DFT results

- AlGaAs2(112) [zincblende (110)] covered by cubic La2O3(110): r2SCAN+rVV10 with HSE06 band edges valence-band edge of La2O3 above that of AlGaAs2 -2.83 eV, conduction-band edge of La2O3 above that of AlGaAs2 0.329 eV
- HoHg(110)/SiC(110) (F-43m) interface: r2SCAN+rVV10 with HSE06 band edges (remark: this method failed a lab check: a barrier's change between two metals on one substrate; 4f levels left out) Schottky barrier to the conduction band 0.580 eV, Schottky barrier to the valence band 1.64 eV